formula  space group  system  theory  remark  core-level Hf 4f binding-energy shift (relative to the perfect crystal) [eV]
monoclinic hafnium oxide  P2₁/c  complex of C at the O position and Si at the Hf position, charge +2, on the O site with 3 Hf at 2.04 to 2.14 Å, atom: Hf with 6 O at 2.04 to 2.27 Å and 1 C at 2.41 Å, 2.2 Å from the defect  HSE06 ΔSCF on r2SCAN geometries  such values missed their lab check, which had only other elements; the frozen core may make Hf's shifts 10 to 20% too large  0.06